1. CaPd6Bi (P4/mmm), Sc substituting for Ca, 1/4 substitution: DFT (PBEsol) density of states within about 0.4 eV of the Fermi level 0.530 states/eV per atom